ωB97M-V/SMD//B3LYP-D4 run on aqueous-phase oxidation of the Ge-Ge bond of Ge(GeH3)2(OH)-GeH3 (Ge cluster model) by H2O2 + NH3, 3 additional explicit water molecules, 1 M preassociated etchant, stepwise oxidation (remark: this method missed its lab check; the change with temperature is unreliable; ωB97M-V's barriers for Ge and SiGe are far above those from measured etch rates) finished: Gibbs energy of activation at 80 °C taken as the largest increase from the reactants or any preceding minimum = 119.1 kJ mol⁻¹, log10 of the pseudo-first-order Eyring rate constant per bond in s⁻¹ at 80 °C and 1 mol/L preassociated etchant = -4.7
r²SCAN with HSE06 band edges run on fluorite CaF2, carbon substitutional on fluorine (C_F) (remark: a charge may not be stable; an unsure finite-size correction; the host's gap may be too narrow) finished: trap level Et − Ev (-2/-3) = 9.38 eV, trap depth Ec − Et (-2/-3) = 0.07 eV
r²SCAN+rVV10 run on hydroxyl-covered anatase TiO2(001) with a terminal OH density of 4.7 × 10¹⁴ cm⁻², surface Ti atom (bonded to 5 O, and to N of the adsorbate; 1.4 Å below the adsorbate-free surface's top heavy atom) beside intact adsorbed HfCp(NMe2)3, adsorption density 0.78 nm⁻² (remark: the real surface's full reconstruction is left out; at best metastable, as a reacted form is lower) finished: shortest Ti-O bond distance = 1.83 Å, Ti-O bond length (max) = 2.09 Å, Ti–N(ads) bond length = 2.24 Å
GGA-PBEsol run on otherwise H-covered Si(110), band of the Si-Si stretch of SiH3 bonded to Si (mixed with the Si-Si stretch of SiH2 bonded to two Si; motion of the slab's own bonds; one mode per cell) at the reacting site before the step Si2H5* → SiH* + SiH4(g) (at two bonded surface atoms (Si-Si2H5 and Si-H)), 1.3 nm² cell (remark: not checked against measurements; less sure, as it couples to atoms that were held) finished: IR intensity per cell with the field normal to the surface = 0.4 km/mol
LAK on r²SCAN geometries run on amorphous mixed oxide of indium, gallium and zinc in the atomic proportions 3:1:2, Ga atom (bonded to 4 O; 3.88 Å from the defect) at an O vacancy with one H 3.6 Å away (charge -1; as H on metal; the missing O was bonded to 3 In and 1 Ga; the metals nearest to the vacant site are Zn at 1.5 Å, Ga at 1.6 Å, In at 2.5 Å, Zn at 2.8 Å and Zn at 3.5 Å) (remark: such values missed their lab check; a learned potential made the glass; it may ionize in a larger cell; metals trap two of the electrons, and in HSE06 such forms are almost never as stable as charge +1) finished: C_Q(⁷¹Ga) = 12.1 MHz
optB88-vdW//rev-vdW-DF2 run on chlorine transfer from adsorbed SiCl2I2 to the Si-terminated HfSi(210) surface (b < c < a setting) to form adsorbed SiClI2 (remark: the same calculation in rev-vdW-DF2 missed its lab check; a pose with a barely broken bond is lower; it probably has a faster way to split) finished: Ea from the adsorbed reactant = 0.15 eV
r²SCAN ΔSCF on r²SCAN+rVV10 geometries run on bare TiN(100), Sn atom (in C6H18N3Sn; bonded to 3 N) of the adsorbed product of the step Sn(NMe2)4 → Sn(NMe2)3* + NMe2*, coverage 0.86 per nm² (remark: its lab check passed, but had no case like this; its calibration, in a metal, may not carry over; the product may have lower forms) finished: EB(Sn 3d5/2) (EF = 0, calibrated to one experimental line) = 486.84 eV
rev-vdW-DF2 run on amorphous InGaZnO4 with 6.9 OH per nm², band of the Si-H stretch of SiH3 bonded to O (the 2nd highest in wavenumber of 3 such; one mode per cell) at the reacting site before the step O-H* + O-SiH3* → (O)2SiH2* + H2 (earlier: SiH3(NiPr2) binds at O-H and loses NiPr2 as HNiPr2), 1.2 nm² cell (remark: such values missed their lab check in r2SCAN+rVV10; one small patch, and a learned potential made the glass) finished: harmonic wavenumber = 2105 cm^-1
harmonic transition-state theory on optB88-vdW//rev-vdW-DF2 run on surface reaction CH3F_ads → CH3_ads + F_ads on C54-type TiSi2(131) terminated by both Si and Ti atoms (axis convention a < b < c) (remark: the same calculation in rev-vdW-DF2 missed its lab check on barriers; a structure isn't fully relaxed) finished: log10 k_fwd (s⁻¹) at 200 °C = 10.1, log10 k_fwd (s⁻¹) at 300 °C = 10.8, log10 k_fwd (s⁻¹) at 400 °C = 11.3, log10 of the reverse reaction rate per site in s⁻¹ at unit coverages and 300 °C = -8.4, log10 of the reactive uptake coefficient per gas-surface collision at T = 300 °C = 0.0
rev-vdW-DF2//r²SCAN+rVV10 run on F-covered monoclinic ZrO2(-111), 18.0 F atoms/nm², reaction Zr* + 4 F* + 2 HNMe2(g) → Zr vacancy + ZrF2(NMe2)2(g) + 2 HF(g) at a top Zr atom (originally bonded to 6 F; already out on the surface, 6.4 Å from its lattice site), reconstructed surface, 1.33 nm² cell (remark: r2SCAN+rVV10 missed its lab check on which materials etch; the surface has many rebuilt forms, and lower ones may exist; the surface is metastable, as it has a lower form) finished: overall energy of reaction per atom etched = 4.23 eV
DD-r²SCAN run on cubic Y2O3 [Ia-3], vacancy of Y, on the Y site with 6 O neighbours at a mean 2.28 Å, net spin 2 μB at charge +1 and 1 μB at charge 0 (remark: the host also self-traps holes; such values missed their lab check) finished: Eem for hole capture at q = 0 (vertical, if radiative) = 0.48 eV, E_opt (vertical), hole photoionization to the valence band from charge +1 = 3.10 eV
harmonic transition-state theory on RPBE//rev-vdW-DF2 run on loss of one H atom from adsorbed CH3CH2OH to the Ru(0001) surface, leaving CH3CH2O* and H*, at a PF3 precoverage of 2.9 per nm², A = 1.02 nm² (remark: any barrier to entering the layer is left out) finished: log10 of the unblocked reaction probability per gas-surface encounter at 300 °C (no blocking by the layer) = -9.9
PBEsol on rescaled r²SCAN geometries run on TaSi2 [P6222, No. 180], free-standing (10-10) nanofilm (thickness 1.2 nm), 17 atomic planes thick, silicon outermost on each side, initially 0.66 Å from the silicon plane beneath finished: DOS at EF = 0.521 states/(eV atom)
r²SCAN+rVV10 run on single Co adatom on the Cu(111) surface whose outermost layer is one-quarter Ti (remark: the adatom is metastable, as it's lower once it enters or rearranges the surface; functionals disagree on its spin; the added element's arrangement is assumed) finished: d_min(adatom–Cu) at the lowest-energy adsorption site = 2.35 Å, Δz from the clean surface's topmost atom, at the most stable binding site = 1.49 Å, QTAIM (Bader) charge at the minimum-energy site = -0.02 e, absolute Hirshfeld spin moment of the adatom at its most stable site = 2.10 Bohr magnetons
RPBE//r²SCAN+rVV10 run on β-ZrF4(-111) surface, ligand transfer F* + TiCl4 → Cl* + TiFCl3, which hands Cl to a top Zr atom (originally bonded to 6 F), cell area 1.80 nm² (remark: r2SCAN+rVV10 missed its lab check on barriers; a higher saddle may lie on the way) finished: intrinsic activation energy (relative to the adsorbed reactant) = 0.09 eV, ETS relative to the separated reactants = 0.61 eV, reverse barrier height referenced to the adsorbed products = -0.46 eV, largest cumulative energy rise from any state to a later one on the reaction and desorption pathway = 1.06 eV
HSE run on beta-Si3N4, defect pair of a hafnium substitutional on silicon and antisite silicon on the nitrogen sublattice (Hf_Si–Si_N), charge 0, spin 1/2, on the N site with 3 Si at a mean 1.74 Å, about C1 symmetry, nucleus: N with 3 Si at 1.71 to 1.72 Å, 3.87 Å from the atom with the most spin finished: ¹⁴N HFC principal value Aii (lowest in magnitude) = 11.5 MHz, nitrogen-14 hyperfine interaction tensor eigenvalue with the middle absolute value = 11.7 MHz, principal ¹⁴N hyperfine coupling constant of largest magnitude = 15.2 MHz, part of the ¹⁴N hyperfine constant a_iso due to core-electron spin polarization = -0.86 MHz
r²SCAN run on Mo [Im-3m], cleavage through a sheet of Zr on Mo sites in the (100) plane, 2.52 Zr per nm² or 1 per 4 primitive cells of the plane, neutral cell, cut between atomic planes 1.58 Å apart (remark: r2SCAN probably overstates the clean faces' magnetism) finished: rigid separation energy in the large-separation limit = 7.092 J/m^2
PBEsol ΔSCF on r²SCAN geometries run on C [Fd-3m, No. 227], defect pair of germanium on a lattice site and magnesium on a lattice site (Ge_C–Mg_C), charge 0, atom: Ge with 6 C at 1.86 to 2.33 Å and 1 Mg at 2.22 Å, part of the defect (remark: such values missed their lab check; one k-point can split like atoms by about 0.3 eV) finished: Ge 2p binding energy minus that of germanium substituting for carbon in charge state 0 = -0.18 eV
GGA-PBEsol run on wurtzite ZnS containing 50 at.% cadmium relative to total cations, zero external stress, single Zn24Cd24S48 SQS cell, lowest-lying free (unconstrained) switching path found, 48-f.u. cell (remark: not checked against measurements) finished: energy barrier for polarization reversal = 70.6 meV per formula unit
rev-vdW-DF2 run on hydroxylated α-Al2O3(0001) (15.3 bridging OH/nm²), band of the O-H stretch of OH bonded to two Al (the higher in wavenumber of 2 such; 3 modes per cell) at the reacting site before the step O-H* + Si(nPr)Cl3 → O-Si(nPr)Cl2* + HCl, simulation cell of 1.4 nm² finished: avg. bond length (stretching bonds) = 0.968 Å
r²SCAN with half a core hole run on amorphous indium zinc oxide with an atomic In:Zn ratio of 1:1, O atom (neighbours In at 2.08 Å (which has 5 O), In at 2.12 Å (6 O), In at 2.12 Å (6 O)), quenched sample no. 5, free of defects, convolved with a 1 eV broadening function, energies calibrated on the observed peak of ZnO (remark: such values missed their lab check; a learned potential made the glass) finished: oxygen K-edge XAS onset (0.25 Mb cross-section threshold) = 531.03 eV, center of gravity of the O K-edge absorption from 528 to 548 eV = 537.96 eV, energy of the 1st of 2 peaks in the oxygen K-edge X-ray absorption spectrum = 533.3 eV, photon energy of O K-edge absorption peak 2 of 2 = 537.0 eV
PBEsol ΔSCF on r²SCAN+rVV10 geometries run on chlorine-passivated Si0.5Ge0.5(100)-2×1 surface (one Cl on each dimer atom), surface Si atom (bonded to Cl, 2 Si and Ge; 3.4 Å below the adsorbate-free surface's top heavy atom) beside intact adsorbed RuO4, adsorption density 0.82 nm⁻² (remark: its lab check passed, but had no case like this; one random arrangement of the alloy; at best metastable, as a reacted form is lower; a bond of the surface opens) finished: Si 2p3/2 core-level binding energy (CLBE, from the surface's pre-adsorption vacuum level, aligned to one measured peak) = 106.05 eV, ΔBE(Si 2p3/2) vs. the substrate peak = 0.69 eV
rev-vdW-DF2 run on CoCp2 adsorbed on Co/Si-terminated CoSi(100) precovered with 6.4 Cl per nm², 1.56 nm² cell (remark: includes a transfer of charge that depends on the cell, and is probably overstated) finished: longest Co-C bond length in the adsorbate = 2.04 Å, d_C–C of the adsorbed species = 1.43 Å
DD-RSH-CAM run on HfO2 [P42/nmc, No. 137], vanadium substitutional on hafnium (remark: not converged with the cell's size; less sure for a partly filled d or f shell; this method missed its lab check) finished: trap level Et − Ev (-2/-3) = 6.33 eV, trap depth Ec − Et (-2/-3) = 1.01 eV
HSE06-D3(BJ)//r²SCAN+rVV10 run on amorphous SiO2 with a surface F coverage of 4.1 nm⁻², etch step (*O)3SiF + COF2(g) → (*O)2SiF2 + *OCOF (COF2 breaking the Si-O back bond), Si site with initial bond lengths Si-F 1.56 Å and Si-O 1.61, 1.62, 1.64 Å, breaking the 1.64 Å bond, 1.45 nm² cell (remark: r2SCAN+rVV10 missed its lab check on barriers; one patch of a glass that a learned potential made; one site of one small amorphous model; the surface is metastable, as it has a lower form) finished: energy barrier from the adsorbed reactants to the transition state = 1.98 eV, ETS (relative to separated reactants) = 1.69 eV, energy barrier for the reverse reaction = 3.31 eV, Ea,overall (largest value of later-state energy minus earlier-state energy) = 1.98 eV
LAK on r²SCAN geometries run on amorphous indium zinc oxide with an atomic In:Zn ratio of 1:3, Zn atom (bonded to 4 O; 3.42 Å from the defect) at an O vacancy with one H 2.4 Å away (charge -1; as H on metal; the missing O was bonded to 1 In and 3 Zn; the metals nearest to the vacant site are In at 1.7 Å, Zn at 1.8 Å, Zn at 2.0 Å, Zn at 2.3 Å and In at 3.3 Å) (remark: such values missed their lab check; a learned potential made the glass; it may ionize in a larger cell; metals trap two of the electrons, and in HSE06 such forms are almost never as stable as charge +1; the sign means little, as η is near 1) finished: electric quadrupole interaction constant C_Q(⁶⁷Zn) = -10.1 MHz
HISS run on amorphous gallium zinc oxide (1:1 Ga:Zn) with one O replaced by F, EF = E_CBM, μ referenced to ½F2 and ½O2 (remark: a learned potential made the glass; not checked against measurements; some of its traps are shallow in r2SCAN, and may ionise in a larger cell) finished: σ(E_f) over sites, q = -1 = 0.42 eV
RPBE//rev-vdW-DF2 run on the reaction BH3* + F* → BH2* + HF* on Pt(111) (remark: not checked against measurements) finished: reaction energy E_rxn, non-interacting separate adsorbates = -0.86 eV
HSE run on β-Ga2O3 [C2/m], S on O's site next to a vacancy of O, on the O site with 3 Ga neighbours at a mean 1.91 Å and the O site with 3 Ga neighbours at a mean 1.91 Å, net spin 0 μB at charge +2 and 1 μB at charge +1, in a metastable form at charge +2 (remark: one charge is never the lowest (negative U); one vibration describes it poorly; such values missed their lab check) finished: Huang–Rhys factor S for relaxation in charge state +2 from the geometry of charge state +1 = 86, effective phonon frequency ħΩ for charge state +2 in the +2/+1 configuration coordinate diagram = 14 meV, effective phonon frequency ħΩ for charge state +1 in the +2/+1 configuration coordinate diagram = 21 meV
binary-encounter-Bethe (BEB) theory on G0W0 levels//ωB97X-D3(BJ) run on gaseous GeBr, name: bromogermylidyne radical (remark: not checked against measurements) finished: energy of the electron-impact ionisation cross-section maximum = 52 eV
rev-vdW-DF2//r²SCAN+rVV10 run on initially unpassivated silver (100) surface with oxygen adsorbed to an areal density of 9.0 atoms/nm², reaction O(g) → O(surface), cell area 1.33 nm² (remark: r2SCAN+rVV10 missed its lab check; a rebuilt layer, which a real surface needn't reach) finished: avg. reaction energy, zero to current coverage = -3.67 eV
r²SCAN with half a core hole run on amorphous mixed oxide of indium, gallium and zinc in the atomic proportions 1:4:1, O atom (neighbours Ga at 1.84 Å (which has 4 O), Ga at 1.90 Å (5 O), Ga at 1.91 Å (3 O); 2.96 Å from the defect) at an O vacancy (charge 0; the missing O was bonded to 1 In and 2 Ga; nearest metals Ga at 1.3 Å, Ga at 1.7 Å, In at 2.5 Å, Ga at 3.1 Å and Ga at 3.4 Å), broadening of 1 eV, energy axis shifted so the ZnO peak matches experiment (remark: not checked against measurements; a learned potential made the glass) finished: cross-section at the top of the only O K-edge NEXAFS peak = 1.25 Mb